(112̄0)-oriented ordered Cd₀.₂₅Zn₀.₇₅Se₀.₇₅Te₀.₂₅ surface (space group P3m1, #156), 10.3 Å film / PBEsol / ionisation energy 5.3 eV
(010)-oriented IrSiTe surface (space group P2₁/c, #14), 6.3 Å film / HSE06 / ionisation energy 5.1 eV
(110)-oriented Cs₂AgRhF₆ surface (space group Fm3̄m, #225), 6.2 Å film / HSE12 / ionisation energy 6.8 eV
PbSnTe₂, (112̄0) surface slab, about 9 Å thick ({110} on the underlying cubic axes), with Se for the outermost Te / HSE06 / ionisation energy 4.8 eV
(010)-oriented Cd₃Se₂Te surface (space group Cc, #9), 7.6 Å film / mTASK / ionisation energy 5.7 eV
(010)-oriented ordered PbS₀.₂₅Se₀.₇₅ surface (space group C2/m, #12), 8.6 Å film / SCAN / ionisation energy 4.8 eV
(100)-oriented CuSn₂GaO₄ surface (space group C2/m, #12), 11.3 Å film / r2SCAN+D3(BJ)-ATM / ionisation energy 4.7 eV
(100)-oriented Na₂CdSnS₄ surface (space group I4̄, #82), 12.9 Å film / HSE06 / ionisation energy 6.7 eV
(110)-oriented Zr₂Pt₂GaBi surface (space group I4̄2d, #122), 11.2 Å film / r²SCAN / ionisation energy 4.0 eV
Al2AsBi (space group I-42d), (110) surface, 8.5 Å film / HSE06 / ionisation energy 5.2 eV
(112̄0)-oriented ordered Mg₀.₂Cd₀.₂Hg₀.₆S surface (space group R3m, #160), 8.3 Å film / PBEsol+D3 / ionisation energy 5.6 eV
(112̄0)-oriented PrTlTe₂ surface (space group R3̄m, #166), 4.5 Å film / PBEsol / ionisation energy 4.4 eV
(112̄0)-oriented ordered MgSe₀.₅Te₀.₅ surface (space group P3m1, #156), 6.6 Å film / HSE06 / ionisation energy 6.3 eV
(112̄0)-oriented CsLuTe₂ surface (space group R3̄m, #166), 8.8 Å film / PBEsol / ionisation energy 4.3 eV
(010)-oriented InGa₂BAs₄ surface (space group Cm, #8), 7.8 Å film / LDA / ionisation energy 5.2 eV
SrS2O6, Cl substituting for S in a sheet, 12.5% Cl / WC / ionisation energy 5.7 eV